First-principles data

Rb$_2$TiVS$_4$ [Fddd] by r2SCAN+rVV10 => a-axis hole effective mass 0.85 m0, effective mass of holes in the c direction 15 m0, b-axis hole effective mass 22 m0
Fr$_2$RaNb$_2$O$_7$ [C2/m] by DFT-r2SCAN => a-axis hole effective mass 2.2 m0, b-axis hole effective mass 2.4 m0
Au2InAlTe4 [I-4] by r2SCAN+rVV10 => effective hole mass parallel to the ab plane 0.49 m0, effective mass of holes in the c direction 0.36 m0
Ho(NO$_3$)$_3$ [P2$_1$/c] by r2SCAN+rVV10 => effective mass of holes in the c direction 7.3 m0, b-axis hole effective mass 13 m0, m$_h$* (⊥ bc plane) 32 m0
LuSb2O4I [P4/mmm] by DFT-r2SCAN => effective hole mass parallel to the ab plane 0.42 m0
KAgPuS3 [Cmcm] by r2SCAN+rVV10 => effective mass of holes in the c direction 0.68 m0, a-axis hole effective mass 3.5 m0
SrPbCdO2Br2 [Cm] by DFT-r2SCAN => hole mass 19° off the bc-plane normal 1.4 m0, b-axis hole effective mass 2.6 m0, valence-band hole effective mass at an angle of 19° to c 3.1 m0
ordered Rb$_{0.5}$K$_{0.5}$AuS [Amm2] by r2SCAN+rVV10 => a-axis hole effective mass 0.58 m0, b-axis hole effective mass 1.4 m0, effective mass of holes in the c direction 3.1 m0
NiMn$_2$Te$_2$ [Ibam] by r2SCAN+rVV10 => effective mass of holes in the c direction 0.39 m0, a-axis hole effective mass 0.40 m0, b-axis hole effective mass 1.2 m0
C$_{32}$H$_{22}$Cl$_2$N$_2$O$_4$Pd [P-1] by r2SCAN+rVV10 => [10−1] hole mass 4.7 m0
KBr2F8 [C2/m] by r2SCAN+rVV10 => effective mass of holes in the c direction 0.78 m0, m$_h$* (⊥ bc plane) 35 m0, b-axis hole effective mass 39 m0
CaYAuTe$_2$Se [Cmcm] by r2SCAN+rVV10 => a-axis hole effective mass 0.39 m0, b-axis hole effective mass 0.61 m0, effective mass of holes in the c direction 0.86 m0
CdSnAsP [I2$_1$2$_1$2$_1$] by r2SCAN+rVV10 => effective mass of holes in the c direction 0.30 m0, a-axis hole effective mass 0.36 m0, b-axis hole effective mass 0.44 m0
NaSbTe$_2$ [R-3m] by r2SCAN+rVV10 => effective hole mass parallel to the ab plane 0.47 m0, effective mass of holes in the c direction 1.8 m0
Bi2AuF12 [P-1] by r2SCAN+rVV10 => hole mass 8° off the bc-plane normal 20 m0
HgP$_2$ [P6$_3$/mmc] by r2SCAN+rVV10 => effective hole mass parallel to the ab plane 0.29 m0, effective mass of holes in the c direction 0.15 m0
Sr$_2$SnO$_4$ [P4$_2$/ncm] by DFT-r2SCAN => effective hole mass parallel to the ab plane 6.9 m0, effective mass of holes in the c direction 3.3 m0
ordered Cs$_{1.5}$Na$_{0.5}$MgPb [Pm] by DFT-r2SCAN => m$_h$* at 19° from [10−1] 0.87 m0, b-axis hole effective mass 2.8 m0, m$_h$* at 17° from [101] 4.5 m0
Rb$_2$KTaSe$_4$ [I-42m] by r2SCAN+rVV10 => effective hole mass parallel to the ab plane 1.2 m0, effective mass of holes in the c direction 1.6 m0
Ga$_3$Sn(BO$_3$)$_4$ [R32] by DFT-r2SCAN => effective hole mass parallel to the ab plane 3.8 m0, effective mass of holes in the c direction 0.95 m0
LiGaHfCl$_6$ [P-31c] by r2SCAN+rVV10 => effective hole mass parallel to the ab plane 0.88 m0, effective mass of holes in the c direction 0.68 m0
In$_2$MoO$_4$(TeO$_3$)$_2$ [P2$_1$/c] by r2SCAN+rVV10 => b-axis hole effective mass 7.9 m0, valence-band hole effective mass at an angle of 15° to c 11 m0, hole mass 15° off the bc-plane normal 28 m0
C6H8N6O4 [P-1] by r2SCAN+rVV10 => m$_h$* at 8° from [011] 3.5 m0, m$_h$* at 19° from [11−1] 18 m0, hole mass 11° off the bc-plane normal 48 m0
C$_{12}$H$_{16}$OSi [P2$_1$] by r2SCAN+rVV10 => a-axis hole effective mass 5.8 m0, b-axis hole effective mass 19 m0
ordered Ba$_{0.5}$Ca$_{0.5}$Zr$_4$P$_6$O$_{24}$ [P-1] by DFT-r2SCAN => hole effective mass at 17° from the b axis 26 m0, m$_h$* at 14° from [1−1−1] 36 m0, hole mass 25° off the bc-plane normal 39 m0
Zn$_3$In$_2$O$_6$ [P2$_1$/m] by DFT-r2SCAN => a-axis hole effective mass 1.6 m0, b-axis hole effective mass 1.6 m0, hole effective mass perpendicular to the ab plane 5.7 m0
FrFeMo2O8 [P-3] by r2SCAN+U => effective hole mass parallel to the ab plane 5.8 m0
C$_{14}$H$_{16}$O$_2$Pd [C222$_1$] by r2SCAN+rVV10 => effective mass of holes in the c direction 2.9 m0, b-axis hole effective mass 22 m0
HgSb4Se7 [P-3m1] by r2SCAN+rVV10 => effective hole mass parallel to the ab plane 0.59 m0, effective mass of holes in the c direction 0.23 m0
SrFe$_2$Cl$_8$ [C2/c] by r2SCAN+U+rVV10 => hole effective mass at 2° from the a axis 15 m0, b-axis hole effective mass 39 m0
KRuH$_2$Br$_8$ [C2/m] by r2SCAN+rVV10 => b-axis hole effective mass 0.49 m0, a-axis hole effective mass 2.2 m0
CsRbMgSn [Amm2] by DFT-r2SCAN => b-axis hole effective mass 1.2 m0, a-axis hole effective mass 3.0 m0, effective mass of holes in the c direction 5.0 m0